Computed values

Q: What does r2SCAN+U give for SrInMoF6 (space group P-31c)?
A: The G-modulus is 8.9 GPa, the E is 23.8 GPa, the lateral contraction ratio ν is 0.34, the ρ is 4.10 g/cc, the K is 12.3 GPa and the universal elastic anisotropy index is 4.8.

Q: What does r2SCAN+rVV10 give for AcUHfS6 (space group P-31c)?
A: The total magnetic moment per atom is 0.00 μB/atom.

Task: estimate the r2SCAN+rVV10 result for RuBi4I2 (space group I4/m).
Answer: Ru–Bi nearest-neighbor distance 2.77 Å and Bi–I nearest-neighbor distance 3.18 Å

Task: estimate the r2SCAN result for HfTi2V (space group P4/mmm).
Answer: Re ε_r at 633 nm wavelength 2.2 and imaginary permittivity ε″ at 633 nm 16

Q: What does r2SCAN+rVV10 give for C2H6MgO6 (space group P21/c)?
A: The bulk modulus B_0 is 30 GPa.

Q: What does r2SCAN give for V6W3Mo (space group P21/m)?
A: The cell volume per atom is 14.2 Å3/atom.

Task: estimate the r2SCAN result for SrPt2SnSb (space group P4/nmm).
Answer: CIELAB lightness L* 79, a* -8, b* coordinate in CIELAB colour space 15 and C*_ab 17

Q: What does r2SCAN+U shifted to the HSE06 gap give for BaCuFeCmO5 (space group P4mm)?
A: The long-wavelength refractive index is 2.23, the ε_inf is 4.97, the optical constant n at 589 nm is 2.35, the long-wavelength birefringence is 0.220, the Δn at 589 nm is 0.316 and the photon energy at which the direct absorption coefficient reaches 1 μm⁻¹ is 3.03 eV.

Q: What does r2SCAN give for Y2Sn3Sb (space group I41/amd)?
A: The bulk resistivity times mean free path along the axis where the product is largest is 39.7 ×10⁻¹⁶ Ω m².

Q: What does r2SCAN give for rocksalt SnS?
A: The B/G is 1.75, the longitudinal speed of sound is 4.49 km s⁻¹, the S-wave velocity V_S is 2.56 km s⁻¹, the Debye sound velocity v_D is 2.84 km s⁻¹, the Debye characteristic temperature is 291 K and the minimum lattice thermal conductivity κ_min is 0.63 W/m·K.
When SnS (Pnma) is measured, the longitudinal speed of sound is 3715 m/s (ultrasonic pulse echo) and the transverse speed of sound is 1701 m/s (ultrasonic pulse echo). When SnS (phase not stated) is measured, the Debye temperature is 270 K (80 K).

Q: What does r2SCAN give for Sm2Cr2C3 (space group C2/m)?
A: The DOS(E_F) is 0.49 per eV per atom.

Task: estimate the r2SCAN result for Pd5Cu4Ag (space group P4/mmm).
Answer: CIELAB lightness L* 82, a* 1, b* coordinate in CIELAB colour space 4 and C*_ab 4

Task: estimate the r2SCAN+U+rVV10 result for KHg2FeCl8 (space group P-1).
Answer: cell volume per atom 26.2 Å3/atom

Q: What does r2SCAN give for CaCu2Sn2 (space group C2/m)?
A: The ΔE_f is -0.34 eV per atom.

Task: estimate the r2SCAN result for LiPaAsN (space group P4/nmm).
Answer: conduction-band density-of-states effective mass 1.5 m0, effective density of states in the conduction band at 300 K 4.6e+19 per cm³, energy offset of the second conduction band from the first 0.21 eV, m_h* 0.32 m0, DOS effective mass m*_DOS (holes) 0.61 m0 and valence band effective density of states N_v at 300 K 1.2e+19 per cm³

Q: What does r2SCAN give for Au2AgAl (space group Imm2)?
A: The Au–Al nearest-neighbor distance is 2.64 Å and the Ag–Al nearest-neighbor distance is 2.78 Å.

Q: What does r2SCAN give for MgPd2Zn2Ga2 (space group R-3m)?
A: The mean Bader atomic volume of magnesium is 5.5 Å3, the mean Bader atomic volume of palladium is 21.0 Å3, the mean Bader atomic volume of zinc is 14.5 Å3 and the mean Bader atomic volume of gallium is 16.5 Å3.

Q: What does r2SCAN give for LaAg3Ga (space group Cm)?
A: The unscreened intraband plasma energy is 3.51 eV, the smallest eigenvalue of the unscreened plasma frequency tensor is 3.17 eV, the lowest plasmon frequency is 10.48 eV, the −Re(ε)/Im(ε) at a wavelength of 633 nm is 0.57, the solar absorptivity of the opaque material is 37 % and the VLT (10 nm film) is 32 %.

Q: What does r2SCAN give for YMgCu2 (space group Fm-3m)?
A: The interband contribution to ε_2 at 0.5 eV is 66, the interband contribution to ε_2 at 0.75 eV is 37, the interband contribution to ε_2 at 1 eV is 18, the interband contribution to ε_2 at 1.25 eV is 11, the interband contribution to ε_2 at 1.5 eV is 10 and the interband contribution to ε_2 at 2 eV is 5.4.

Task: estimate the r2SCAN result for Cu4FeGe2S7 (space group C2).
Answer: G-modulus 35.9 GPa, E 94.2 GPa, lateral contraction ratio ν 0.31, ρ 4.40 g/cc, K 82.5 GPa and universal elastic anisotropy index 0.90
In experiments on it, the density is 4.35 g/cm³ (monoclinic, X-ray density).

Task: estimate the r2SCAN result for BaMgPtGa2 (space group Imm2).
Answer: Re ε_r at 633 nm wavelength -10 and imaginary permittivity ε″ at 633 nm 20

Task: estimate the r2SCAN+U result for Sr2Cr3O8 (space group P-1).
Answer: total magnetic moment per atom 0.46 μB/atom

Task: estimate the r2SCAN result for ScZr2Ru5B2 (space group P4/mbm).
Answer: R at λ = 450 nm 53 %, R at λ = 550 nm 47 %, R at λ = 633 nm 44 % and R at λ = 650 nm 44 %

Task: estimate the r2SCAN result for Rb3In3SnO8 (space group R-3m).
Answer: conduction-band density-of-states effective mass 0.34 m0, effective density of states in the conduction band at 300 K 5e+18 per cm³, energy offset of the second conduction band from the first 2.32 eV, m_h* 3.3 m0, DOS effective mass m*_DOS (holes) 4.8 m0 and valence band effective density of states N_v at 300 K 2.6e+20 per cm³

Q: What does r2SCAN give for YPbH (space group P-6m2)?
A: The modulus of the hydrogen nuclear quadrupole coupling e²Qq/h is 0.046 MHz and the highest H NQR frequency is 0.034 MHz.

Task: estimate the r2SCAN shifted to the HSE06 gap result for La5AgS8 (space group I-4).
Answer: calculated excess of the optical onset over the energy gap 0.42 eV, photon energy at which the direct absorption coefficient reaches 10 μm⁻¹ 3.27 eV, α_dir(589 nm) 0.00 per μm and photovoltaic efficiency limit of a 0.5 μm film from direct optical transitions 5.3 %

Q: What does r2SCAN give for CaRh4Sn6 (space group I-42m)?
A: The plasma frequency ω_p is 2.91 eV, the root-mean-square Fermi velocity is 5.09 ×10⁵ m/s, the ρ_0λ product is 33.0 ×10⁻¹⁶ Ω m², the lowest Drude plasma frequency is 2.04 eV, the maximum plasma frequency is 3.27 eV and the figure of merit ρλ along the optimal transport axis is 27.3 ×10⁻¹⁶ Ω m².

Q: What does r2SCAN give for HfZrPd2 (space group P4/mmm)?
A: The Hf–Pd nearest-neighbor distance is 2.88 Å and the Zr–Pd nearest-neighbor distance is 2.88 Å.

Q: What does r2SCAN+rVV10 shifted to the HSE06 gap give for Cs3LaY2S6 (space group C2/m)?
A: The photon energy at which the direct absorption coefficient reaches 1 μm⁻¹ is 3.57 eV, the calculated excess of the optical onset over the energy gap is 0.41 eV, the photon energy at which the direct absorption coefficient reaches 10 μm⁻¹ is 3.76 eV, the α_dir(589 nm) is 0.00 per μm and the photovoltaic efficiency limit of a 0.5 μm film from direct optical transitions is 1.0 %.

Q: What does r2SCAN give for Ta3Nb4Mo2 (space group C2/m)?
A: The spectral extent of optical hyperbolicity is 0.00 eV and the mean imaginary part of the interband dielectric function from 800 to 2500 nm is 30.

Task: estimate the r2SCAN result for Ti2Ru3Sb2 (space group R3m).
Answer: energy above the convex hull 0.0 meV per atom, cohesion energy 5.41 eV per atom, ρ 9.08 g/cc and SOC-corrected formation energy -0.640 eV per atom

Task: estimate the r2SCAN result for SrIrP (space group P213).
Answer: Sr-site V_zz -2.14 ×10²¹ V/m², electric field gradient asymmetry η at the strontium nucleus 0.00, modulus of the strontium nuclear quadrupole coupling e²Qq/h 15.8 MHz, highest Sr NQR frequency 2.63 MHz, P-site V_zz 2.57 ×10²¹ V/m² and electric field gradient asymmetry η at the phosphorus nucleus 0.00